DFT results

* Zn3BeTe4 (space group I-42m): r2SCAN meta-GGA theoretical density 5.51 g/cm^3, E_hull (compound itself excluded from the hull) 7 meV atom⁻¹, crystal binding energy relative to isolated atoms 2.70 eV per atom